PBEsol gives orthorhombic NiGe [Pnma, #62] (+2% uniaxial deformation along [001]) a D(E) averaged from about 0.2 eV below to about 0.2 eV above E<sub>F</sub> of 0.324 states/eV per atom, an E<sub>strained</sub> − E<sub>unstrained</sub> of 1.902 meV atom⁻¹ and a uniaxial tensile stress (negative in compression) of 2.165 GPa.
PBEsol gives the titanium rhodium arsenide TiRhAs [P-62m, #189] a bulk modulus of 198 GPa.
r2SCAN predicts that WMoSn [I4/mmm] (at 4.5 GPa) has a D(E) averaged from about 0.2 eV below to about 0.2 eV above E<sub>F</sub> of 0.274 states/eV per atom.
MACE-MPA-0 (machine-learned potential) gives intermetallic TiPt<sub>4</sub>Al [Cmmm, #65] a softest optical mode frequency at q = 0 (negative if unstable) of 57.02 cm^-1.